Computed values

Formula & Symmetry & System & Theory & Result \\
\hline
Mg2CuGa3 & Pmm2 & - & r2SCAN meta-GGA & N(E) within ~0.2 eV of E$_{F}$ 0.305 states/eV per atom \\
rhombohedral SrZrN$_{2}$ & R$\bar{3}$m & ε$_{biax}$ = +2.4% in the (0001) plane & r2SCAN meta-GGA & atomic volume 15.2 Å^3/atom \\
BaRa3F8 & Pm-3m & - & HSE06 hybrid DFT & ΔE$_{f}$ -3.94 eV per atom \\
orthorhombic Zr$_{2}$TiSiO$_{8}$ & Imm2 & using the Zr$_{2}$TiGeO$_{8}$ cell parameters & HSE06 hybrid DFT & computed E$_{g}$^dir 3.935 eV \\
rhombohedral Mg$_{3}$ZnSn$_{2}$O$_{8}$ & R$\bar{3}$m & - & r2SCAN meta-GGA & ΔE$_{f}$ -2.26 eV per atom \\
YZrC2 & P4/mmm & on the lattice of YZrN2 & r2SCAN meta-GGA & resistivity ρ at 300 K 9.3 μΩ·cm \\
monoclinic iron thiochromite & C2/m & -2.4% equibiaxial strain in (001), other strain components zero & DFT-LDA & N(E) within ~0.2 eV of E$_{F}$ 0.659 states/eV per atom \\
monoclinic Mg$_{2}$Si$_{2}$PSbAs$_{2}$ & C2 & +3% equibiaxial strain in (001), other strain components zero & HSE06 hybrid DFT & computed E$_{g}$^dir 1.552 eV \\